When MoS2 (P63/mmc) is measured, the electron mass is 0.85 m_e (approximate, electron-doped surface layer, density of order 1e13 cm-2, ARPES). With vdW-DF-cx, we obtain for rhombohedral MoS$_2$ (remark: doubtful: the differences between the cells may be largely numerical noise or rounding) an effective mass of electrons of 0.61 mₑ. Calculations on orthorhombic ordered InCl$_{0.5}$I$_{0.5}$ (Amm2, orthorhombic) with vdW-DF-cx yield an effective mass of electrons of 0.26 mₑ. Calculations on trigonal ordered InSe$_{0.75}$S$_{0.25}$ (P3m1, trigonal) with r²SCAN+D3(BJ) yield an effective mass of electrons of 0.13 mₑ. With PBE, we obtain for monoclinic Zr$_3$Si$_3$N$_8$ (Pm, monoclinic) (remark: doubtful) an effective mass of electrons of 0.77 mₑ.